Simulation summary

CuPS [Pnma]
functional: r2SCAN meta-GGA
fraction of incident sunlight absorbed by an opaque specimen: 66 %
light transmittance τv of a 10 nm layer: 48 %
energy width ΔE of the hyperbolic window: 0.00 eV
average interband ε₂ between 800 and 2500 nm: 2.2

MoPt2GeSi2 [Pmc21]
functional: r2SCAN meta-GGA
Ge 4p orbital occupancy per atom: 2.6
centre of gravity of the occupied Ge 4p states with respect to the Fermi energy: -4.38 eV
Si 3p orbital occupancy per atom: 2.7
centre of gravity of the occupied Si 3p states with respect to the Fermi energy: -4.65 eV

FrTcF8 [P4/nmm]
functional: r2SCAN meta-GGA
volume per atom: 16.4 Å³/atom

cubic CsPbF3
functional: r2SCAN meta-GGA
Cs 5p orbital occupancy per atom: 5.9
DOS-weighted average of E − E_VBM over occupied Cs 5p states: -8.24 eV
Pb 6s orbital occupancy per atom: 1.9
DOS-weighted average of E − E_VBM over occupied Pb 6s states: -5.85 eV
Pb 6p orbital occupancy per atom: 0.7
DOS-weighted average of E − E_VBM over occupied Pb 6p states: -4.86 eV